At the PBEsol ΔSCF on r2SCAN+rVV10 geometries level, a surface W atom (bonded to 10 W, and to Cl of the adsorbate; level with the adsorbate-free surface's top heavy atom; one of 2 alike) beside intact adsorbed ZrCl4 on pristine tungsten (110) substrate (coverage 0.88 × 10¹⁴ cm⁻²) (remark: its lab check passed, but had no case like this; partly dissociated, with a bond stretched by over 18%) shows a BE(W 4f7/2) relative to the Fermi edge with single-line experimental calibration of 31.23 eV and a tungsten 4f7/2 core-electron binding energy shift (ΔCEBE) from the same level in the substrate of -0.16 eV.